At the PET-OMat-S (machine-learned potential) level, Ni substituting for Fe in FeRh4 (I4/mmm) (1 in 5) (remark: not the ground state) shows an energy of substitution of 0.03 eV. According to PET-OMat-S+D3(BJ) (machine-learned potential), Hg substituting for Cd (next to 4 Se) in monoclinic ordered Cd0.6Zn0.4Se0.4Te0.6 (Cm, #8) (1 of 9 replaced) has an energy of substitution of 0.81 eV. At the rVV10 level, Te substituting for Se (site 3 of 3) in monoclinic TiSe3 (P21/m, #11) (1 of 24 replaced) shows an energy of substitution of 0.64 eV. At the MACE-MPA-0 (machine-learned potential) level, vanadium substituting for Mo (4-fold site) in rhombohedral MoRuCoSi3 (R3m, #160) (1 of 6 replaced) shows an energy of substitution of -0.78 eV. According to PET-MAD-S 1.6 (machine-learned potential), Lu substituting for Nb in A15 Nb3Au (1 of 24 replaced) has an energy of substitution of -0.24 eV. At the r2SCAN+rVV10 level, Ni substituting for Sn in cubic Nb3Sn (1 of 8 replaced) shows an energy of substitution of 1.45 eV. According to DFT-HSE06, Al substituting for Ti (site 2 of 2) in ZnPbTi4N2 (P-6m2) (1 in 16) (remark: doubtful: it includes the strain energy of another functional's geometry) has an energy of substitution of 2.28 eV. According to PET-OMat-S+D3(BJ) (machine-learned potential), Al substituting for Ga in β-GaS (P63/mmc, #194) (1 of 16 replaced) has an energy of substitution of -0.46 eV.